DFT results

Formula, Case, Functional, Remark, Result
reaction Mo(acac)3* + O* → Mo(acac)2* + CH3C(O)2CHC(CH3)O* on Mo(110), acac: acetylacetonate, optB88-vdW//rev-vdW-DF2, this method puts whole depositions too far uphill, reaction energy with each species adsorbed separately 0.42 eV
"loss of one H atom from adsorbed C2H5 to the Al/Ni-terminated NiAl(110) surface, leaving C2H4* and H*", -, RPBE//rev-vdW-DF2, not checked against measurements, reaction energy with each species adsorbed separately 0.27 eV
bare (111) face of copper, "reaction HfCp(NMe2)3 → C11H22HfN3* + H* (by C-H scission; HfCp(NMe2)3 = (cyclopentadienyl)tris(dimethylamido)hafnium) at a full inhibitor layer of acetylacetone (enol) (bound by Hacac → C5H7O2* + ½ H2; 2.7 per nm²), cell footprint 1.48 nm²", r2SCAN+rVV10, "not checked against measurements; a product has no bond to the surface, and might desorb; the inhibitors move aside, over an unknown barrier", reaction energy from the separated reactants to the adsorbed products 0.44 eV
CH2NH* → CH2* + NH* on Al-terminated Al3Ta(110), -, optB88-vdW//rev-vdW-DF2, not checked against measurements, reaction energy with each species adsorbed separately -1.02 eV